Computed values

| compound | space group | case | method | remark | result |
|---|---|---|---|---|---|
| HfTaB$_4$ | P6/mmm | - | DFT-PBEsol | doubtful | average DOS within approximately ±0.4 eV of the Fermi level 0.229 states/eV per atom |
| NiGaSnSiO$_6$ | R3 | - | r2SCAN+rVV10 | - | average DOS within approximately ±0.4 eV of the Fermi level 0.221 states/eV per atom; spin polarization near E$_F$ -20.50 %; largest on-site spin moment 1.644 μ_B |
| BaSr$_2$Pd | Cmcm | Sr-site Na, 1 out of 12 | r2SCAN+SOC | - | average DOS within approximately ±0.4 eV of the Fermi level 0.668 states/eV per atom |
| HfTa$_2$Nb$_3$N$_6$ | P$\bar{6}$m2 | Ta-site Ti, 1 out of 8 | DFT-HSE06 | - | average DOS within approximately ±0.4 eV of the Fermi level 0.158 states/eV per atom |